Calculated properties

SrNbNO2 [P4mm, tetragonal] by r2SCAN → static ε_r 24
ScClIBr [C2, monoclinic] by DD-RSH-CAM → computed E_g 5.0 eV
rutile-type ruthenium dioxide, biaxially strained by +2% in the (110) plane by PBEsol → DOS near E_F (about ±0.2 eV) 0.602 states/eV per atom, Drude plasma energy ħω_p averaged over directions 3.491 eV, ⟨ρλ⟩ (orientational average) 12.21 10⁻¹⁶ Ω m², strain energy 16.94 meV per atom, average in-plane stress (tensile positive) 12.70 GPa [experiment: unstrained RuO2 (P42/mnm): plasma energy 5.22 eV (Drude term of Drude-Lorentz fit, bulk)]
Co2RhNi3Sc6 [Immm, orthorhombic] by PBEsol (remark: without LO-TO splitting) → highest phonon wavenumber at q = 0 (without LO–TO splitting) 293 1/cm
Y2ZnIn [P4/mmm], +2.4% uniaxial strain along [001], other dimensions held by LAK → DOS near E_F (about ±0.2 eV) 0.629 states/eV per atom, Fermi-surface average of v_F 4.024 10⁵ m/s, strain energy 3.062 meV per atom, σ (uniaxial, tension positive) 2.016 GPa
Hf2GaC [R-3m, rhombohedral] by LDA (remark: doubtful: it includes the strain energy of another functional's geometry) → heat of formation -0.8 eV/atom
AgCu5 [P4/mmm], at 10 GPa by HSE06 → lowest Γ-point phonon frequency excluding acoustic modes (imaginary reported as negative) 83.88 1/cm
KYIn2I5Cl [P1, triclinic] by r2SCAN → V/N 44 Å^3/atom
W3VCN [Imm2] by LDA (remark: doubtful: it includes the strain energy of another functional's geometry) → heat of formation -0.4 eV/atom
MgNiP [P4/nmm] by PET-OMat-S (machine-learned potential) → lowest Γ-point phonon frequency excluding acoustic modes (imaginary reported as negative) 130.8 1/cm
Cd3Zn3S4Se2 [P3m1, trigonal] by TASK → reciprocal of the direction-averaged inverse hole effective mass 0.503 m_0
MoCo [Pmma, orthorhombic] by PBEsol → V/N 12 Å^3/atom
rhombohedral double perovskite Ba2BiSbO6, biaxially strained by +2% in the (0001) plane by r2SCAN (remark: doubtful: two programs disagree under PBEsol) → shortest Ba–neighbor distance in the first coordination shell 2.807 Å, maximum distance from Ba to its first-shell neighbors 2.807 Å
ScGa2AlN4 [P2/m, monoclinic] by TM → V/N 10 Å^3/atom
Ti2Pt2S3Se5 [Pm], +2.25% uniaxial strain along [001] by r2SCAN+D3(BJ) → strain energy 0.768 meV per atom, σ (uniaxial, tension positive) 0.549 GPa
NaAg2BiBr3Cl3 [P1, triclinic] by r2SCAN → lowest Γ-point phonon frequency excluding acoustic modes (imaginary reported as negative) 26.69 1/cm, mean high-frequency relative permittivity 3.951, orientationally averaged refractive index in the long-wavelength limit 1.988